Simulation summary

When wurtzite-structure GaN containing 8.33 at.% strontium and 8.33 at.% zirconium relative to total cations (zero external stress, random alloy modelled by one Ga40Sr4Zr4N48 SQS, no domain walls) is calculated with DFT-LDA (remark: not checked against measurements), the e33 is 0.98 C/m2, the e31 is -0.48 C/m2, the e15 is -0.36 C/m2 and the e31,f is -0.84 C/m2.
We ran ωB97M-V//ωB97X-D3(BJ) on the gas-phase dissociative electron attachment e⁻ + Y(allyl)3 → Y(allyl)2 + allyl⁻ (remark: not checked against measurements) and found that its thermochemical reaction threshold ΔE(0 K) is 2.75 eV.
When an ordered alloy with Hf substituting for 1 of 8 Ti atoms in TiN (titanium mononitride) [Fm-3m] (neutral Ti7HfN8 cell of symmetry Fm-3m, in tension along [100], other stresses relaxed) is calculated with DFT (PBEsol) (remark: not checked against measurements; earlier instabilities weren't tested; the pure host has one before its peak), the ideal tensile strength (ITS, first local maximum in true stress) is 34.5 GPa, the engineering strain corresponding to the ideal tensile strength is 13.7 % and the Δσ_ideal/σ_ideal(pure host) is -2.9 %.
We ran HSE06 hybrid DFT on Y on Al's site next to interstitial O in alpha-Al2O3 [R-3c] (in its lowest form at each charge) (remark: the supercell may bias an open shell's anisotropy; not checked against measurements) and found that its dΔE_f/dε for (001) in-plane biaxial strain (positive in tension), q = +1, εF = 0 at the VBM is -582 meV/%, its dE_f/dε for uniaxial stress ∥ [100] (ε > 0 in tension, q = +1, EF = E_VBM, min. over orientations) is -238 meV/% and its upper limit over orientations of the formation energy vs. tensile strain slope, uniaxial stress along [100], charge +1, Fermi energy at the valence band edge is -153 meV/%.